We ran r2SCAN on the complex formed by N-site C and Si-site Al in β-silicon nitride (q = 0, N site (3 × Si, 1.73 Å)) (remark: such values missed their lab check) and found that its initial-state chemical shift of the nitrogen 1s binding energy for one atom 3.7 Å from the centre of the defect, referenced to the perfect lattice is -0.12 eV.